Calculated properties

Q: What does hybrid DFT (HSE06) give for Sn₄KCsCl₁₀ (No. 97) (remark: doubtful: it includes the strain energy of another functional's geometry)?
A: The alloy formation enthalpy from the I4/mcm parent compounds KSn₂Cl₅ and CsSn₂Cl₅ is 1.736 meV/atom.